Rb4HCl2Br [#10] (-0.5% uniaxial strain parallel to [100]) was studied in hybrid DFT (HSE06), where its first-shell Cl bond distance (max.) equals 3.405 Å and its average transverse strain equals 0.152 %. Within DFT (r2SCAN), LuFCl2 [#15] (at 8 GPa) is found to have a first-shell Cl bond distance (max.) of 3.293 Å and a ΔV/V_0 of -9.408 %. PbN3Cl [P21/m] (+1.6% uniaxial strain along [001]) was studied in DFT (r2SCAN), where its first-shell Cl bond distance (max.) equals 3.547 Å and its average transverse strain equals -0.485 %. Within r²SCAN+D3(BJ), C2H3AgClN [#11] (remark: doubtful) is found to have a first-shell Cl bond distance (max.) of 2.698 Å.